According to r2SCAN meta-GGA, a sheet of TiSn3S8 (P2/m) (1 layer) has an electron band mass of 0.45 m_0.
At the SOGGA level, NaGaSe2 (I-42d) shows an electron band mass of 0.19 m_0.
According to r2SCAN+rVV10, CsTaP2O8 (C2/m) (remark: doubtful) has an electron band mass of 1.36 m_0.
According to r2SCAN meta-GGA, Pb3GeSn8S8Te2Se2 (Cm) has an electron band mass of 0.40 m_0.
According to r2SCAN+rVV10, BiRhBr6 (C2) has an electron band mass of 1.54 m_0.
At the DFT-LDA level, Li2MgZrSe4 (P2/m) shows an electron band mass of 0.32 m_0.
According to rev-vdW-DF2, scandium(III) sulfide (P-3m1) has an electron band mass of 0.65 m_0.
According to HSE06 hybrid DFT, CaMg2CdTe2Se2 (I4/mmm) has an electron band mass of 0.23 m_0.
According to r2SCAN meta-GGA, Ta2VO6 (C2/m) (remark: doubtful) has an electron band mass of 1.48 m_0.
According to DFT-LDA, KLi2F3 (I4/mmm) has an electron band mass of 0.61 m_0.
At the HSE06 hybrid DFT level, Ga2SiGeO6 (P31m) shows an electron band mass of 0.32 m_0.
At the DFT-LDA level, a 2D form of Hf3SnS8 (P2/m) (thickness of 2 layers) shows an electron band mass of 0.28 m_0.
According to MGGAC, In6AlGa3P4As6 (Pm) has an electron band mass of 0.12 m_0.
At the r2SCAN+D3(BJ) level, BiSbSeTe2 (Cm) shows an electron band mass of 0.18 m_0.
According to r2SCAN+rVV10, Sn4Ge4Se3STe4 (Cm) (remark: doubtful) has an electron band mass of 0.24 m_0.
According to DFT-LDA, CaHgO2 (P63/mmc) has an electron band mass of 0.54 m_0.
At the r2SCAN meta-GGA level, Cd4ZnSe4Te (C2) shows an electron band mass of 0.09 m_0.
At the GGA-PBEsol level, a sheet of BiSbTe3 shows an electron band mass of 0.09 m_0.
At the r2SCAN meta-GGA level, Ba8N4BrClI2 (P2/m) (remark: doubtful) shows an electron band mass of 0.57 m_0.
According to HSE06 hybrid DFT, K2SbBr5 (C2) has an electron band mass of 0.39 m_0.
According to HSE06 hybrid DFT, strontium metavanadate (C2/m) (remark: doubtful) has an electron band mass of 1.78 m_0.
At the GGA-PBEsol level, In4Hf2SnO12 (P1) shows an electron band mass of 0.26 m_0.
At the TPSS level, InAl5SbAs5 (Pm) shows an electron band mass of 0.19 m_0.
According to GGA-PBEsol, MgZnIn4Si2N8 (Amm2) has an electron band mass of 0.16 m_0.
At the r2SCAN meta-GGA level, KNa2YBrCl5 (P1) (remark: doubtful) shows an electron band mass of 4.84 m_0.
According to HSEsol+SOC, a 2D form of Y2CBr2 (R-3m) (thickness of 2 layers) has an electron band mass of 0.36 m_0.
At the r2SCAN meta-GGA level, In5GaP4As2 (Cm) shows an electron band mass of 0.06 m_0.
At the HSE06+D3 level, In2Sb4Te9 (Cm) shows an electron band mass of 0.20 m_0.
At the GGA-PBEsol level, CdZn4SeTe4 (Imm2) shows an electron band mass of 0.08 m_0.
At the vdW-DF-cx level, CuAlSTe (Cc) shows an electron band mass of 0.16 m_0.
At the r2SCAN meta-GGA level, HgPb2Br4 (C2/m) shows an electron band mass of 0.27 m_0.
According to r2SCAN+rVV10, a sheet of Pb2CdO2Cl2 (C2/m) (2 layers) has an electron band mass of 0.48 m_0.